Simulation summary

At the GGA-PBEsol level, oxygen at the Σ5 (310)[001] symmetric tilt grain boundary in fcc aluminum (one solute per 1.01 nm² of boundary area) (remark: the same calculation in r2SCAN missed its lab check) shows an impurity segregation energy at the preferred site with respect to an interstitial position in bulk Al (negative = exothermic) of -0.13 eV.